{"compound": "monoclinic Fe3Pt6MnNi2", "space_group": "C2/m", "method": "HISS", "remark": "not the ground state; doubtful: it relaxed to a cell whose proportions differ from the given one's by over 8%", "magnetic moment [μB/atom]": 1.6}
{"compound": "orthorhombic Sr2Ag2AsPO8", "space_group": "Amm2", "system": "-2% uniaxial strain along [010]", "method": "r2SCAN", "lattice constant a [Å]": 7.261, "lattice constant b [Å]": 5.863, "lattice constant c [Å]": 9.544, "density [g/cm³]": 5.107, "mean distance to the nearest neighbour [Å]": 1.849, "shortest distance from Ag to its first shell of neighbours [Å]": 2.331}